zinc blende BN, potassium in an interstitial position by DD-RSH-CAM (remark: the guest may have taken a host atom's site; this charge state isn't settled) -> d_min(K–N), q = -2 2.01 Å, d_min(K–N), q = -3 2.01 Å